{"compound": "bare anatase TiO2(101)", "system": "ordered monolayer of the thiol C6H5F9S (R-SH → RS* + H*, R = 1H,1H,2H,2H-perfluorohexyl, H* on a surface anion), 2.58 molecules per nm², 1 per cell", "method": "rev-vdW-DF2", "remark": "this kind of calculation missed its lab check; such changes were mostly too negative; protons moved, so the layer isn't quite the equation's product", "surface-dipole contribution to the work function change on coating (vacuum-level step, no band bending) [eV]": -0.59}
{"compound": "Al₂O₃(0001) (α phase, clean surface)", "system": "ordered monolayer of the thiol C18H38S (R-SH → RS* + H*, R = octadecyl, H* on a surface anion), 2.56 × 10¹⁴ molecules/cm², 1 per cell", "method": "r²SCAN+rVV10 on rev-vdW-DF2 geometries", "remark": "this kind of calculation missed its lab check; such changes were mostly too negative", "surface-dipole contribution to the work function change on coating (vacuum-level step, no band bending) [eV]": 0.92}
{"compound": "clean Ag(111)", "system": "ordered monolayer of the alkyne C12H5F17 (R-C≡CH → RCC* + ½ H2, R = 1H,1H,2H,2H-perfluorodecyl), 2.32 × 10¹⁴ molecules/cm², 1 per cell", "method": "rev-vdW-DF2", "remark": "this kind of calculation missed its lab check; such changes were mostly too negative", "work function shift relative to the uncoated surface [eV]": 0.05}
{"compound": "bare β-Ga2O3(010)", "system": "ordered monolayer of the sulfonic acid C6H6O3S (R-SO3H → RSO3* + H*, R = phenyl, H* on a surface anion), 1.46 molecules per nm², 1 per cell", "method": "BEEF-vdW on rev-vdW-DF2 geometries", "remark": "this kind of calculation missed its lab check; such changes were mostly too negative", "surface-dipole contribution to the work function change on coating (vacuum-level step, no band bending) [eV]": -0.72}
{"compound": "clean Ti(0001)", "system": "ordered monolayer of the phosphonic acid C12H27O3P (R-PO(OH)2 → RPO3H* + ½ H2, R = dodecyl), 3.85 × 10¹⁴ molecules/cm², 2 per cell", "method": "r²SCAN+rVV10 on rev-vdW-DF2 geometries", "remark": "this kind of calculation missed its lab check; r2SCAN+rVV10's magnetism here may be an artefact; such changes were mostly too negative; a packing that reacted further is lower, so the layer may not last; without spin, though the layer may be magnetic", "work function shift relative to the uncoated surface [eV]": -2.32}
{"compound": "clean Al(111)", "system": "ordered monolayer of the carboxylic acid C12H24O2 (R-COOH → RCOO* + ½ H2, R = undecyl), 3.63 × 10¹⁴ molecules/cm², 1 per cell", "method": "optB88-vdW on rev-vdW-DF2 geometries", "remark": "this kind of calculation missed its lab check; such changes were mostly too negative; noisy by about 0.05 eV; a thicker slab binds a little more weakly", "work function shift relative to the uncoated surface [eV]": -1.34}
{"compound": "clean AlN(101̄0)", "system": "ordered monolayer of the phosphonic acid C11H26NO3P (R-PO(OH)2 → RPO3H* + H*, R = 11-aminoundecyl, H* on a surface anion), 2.59 × 10¹⁴ molecules/cm², 2 per cell", "method": "BEEF-vdW on rev-vdW-DF2 geometries", "remark": "this kind of calculation missed its lab check; such changes were mostly too negative; protons moved, so the layer isn't quite the equation's product", "surface-dipole contribution to the work function change on coating (vacuum-level step, no band bending) [eV]": 1.00}
{"compound": "bare CoSi2(111), ending in a Si-Co-Si trilayer", "system": "ordered monolayer of the amine C12H27N (R-NH2 → RNH2*, R = dodecyl), 5.47 × 10¹⁴ molecules/cm², 2 per cell", "method": "r²SCAN+rVV10 on rev-vdW-DF2 geometries", "remark": "this kind of calculation missed its lab check; such changes were mostly too negative; not every molecule is bonded to the surface", "work function shift relative to the uncoated surface [eV]": -2.81}